Simulation summary

Compound & Case & Theory & Remark & Quadrupole coupling C_Q of ¹⁷O [MHz] \\
\hline
reduced-density amorphous InGaZnO4 (ρ = 5.53 g cm⁻³) & O atom (bonded to 2 Ga and 2 Zn; to 1 Ga and 2 Zn without the defect; 2.35 Å from the defect) at interstitial H (charge -1; as H on metal; nearest metals Ga at 1.6 Å, Zn at 1.7 Å, Ga at 3.1 Å, Ga at 3.1 Å and Ga at 3.1 Å) & HSE06 on r2SCAN geometries & such values missed their lab check; a learned potential made the glass; usually not the lowest form at this charge & 2.90 \\